DFT results

r²SCAN predicts that the S_Si impurity at film site 24 in wide sample 6 of the Si/a-Ti<sub>0.50</sub>Si<sub>0.50</sub> interface (local coordination 7 Ti + 2 Si) has a change in volume relative to the undoped structure of -2.80 Å³, an energy remaining after the dopant is removed of 0.00081 eV and an unrecovered volume change after removing the dopant (magnitude) of 0.044 Å³.